monoclinic Au3Cu5Sn8 in #10, point defect Ga_Sn (site 3 of 4), 6.25% Ga by PBEsol => N(E) within ~0.4 eV of EF 0.340 states/eV per atom
trigonal Ta3Nb2VN6 in #157 by PBE => N(E) within ~0.4 eV of EF 0.165 states/eV per atom, mixing energy relative to TaNbN2 and TaVN2 in the P31m structure -5.401 meV/atom
trigonal HfTe2 in #164, point defect Li_i[0], under +1.2% of biaxial strain in the (0001) plane, 27-atom cell by LDA => N(E) within ~0.4 eV of EF 0.304 states/eV per atom
hexagonal Cu12AlZnBi2 in #187, point defect Pb_Bi, 25% Pb by r2SCAN+rVV10 => N(E) within ~0.4 eV of EF 0.292 states/eV per atom
cubic NbMoCo4 in #216, point defect Fe_Co, 25% Fe by PBEsol => N(E) within ~0.4 eV of EF 1.420 states/eV per atom, spin polarization P close to the Fermi level -1.14 %, total magnetic moment per cell 3.367 μ_B, largest atomic spin magnetic moment 1.762 μ_B
tetragonal MnAu2 in #139, point defect Ga_Au, 1 in 18 by PBE => N(E) within ~0.4 eV of EF 0.332 states/eV per atom, spin polarization P close to the Fermi level -1.62 %, largest atomic spin magnetic moment 3.937 μ_B
monoclinic HfNbIr2O8 in #12, point defect N_O (next to 1 Hf and 2 Ir), 6.25% N by vdW-DF2 => N(E) within ~0.4 eV of EF 0.258 states/eV per atom
tetragonal Ru2Co3Si5 in #123 by r2SCAN+rVV10 => N(E) within ~0.4 eV of EF 0.487 states/eV per atom
monoclinic ZrTiGe2Si2 in #5 by TPSS => N(E) within ~0.4 eV of EF 0.342 states/eV per atom
tetragonal CuIn2Te4 in #82, point defect Si_In (site 1 of 2), 1 in 10 by PBE (remark: doubtful) => N(E) within ~0.4 eV of EF 0.392 states/eV per atom
α-NiS(11-20) surface in #194, 6.8 Å film by LDA => N(E) within ~0.4 eV of EF 1.029 states/eV per atom
cubic ReO3 by WC (remark: doubtful) => N(E) within ~0.4 eV of EF 0.226 states/eV per atom
tetragonal W7Mo in #115 by PBEsol => N(E) within ~0.4 eV of EF 0.468 states/eV per atom
Sc2Ta2Al3 in Cmmm, neutral Ta-on-Sc antisite, 28-atom cell by optB88-vdW => N(E) within ~0.4 eV of EF 0.554 states/eV per atom
trigonal Hf2SSe2Te in #156, under +1.2% of biaxial strain in the (0001) plane (on the ordered crystal's own axes) by LDA => N(E) within ~0.4 eV of EF 0.180 states/eV per atom
trigonal BaGa2H2 in #164, point defect C_H, 1 in 12 by LDA (remark: doubtful) => N(E) within ~0.4 eV of EF 0.190 states/eV per atom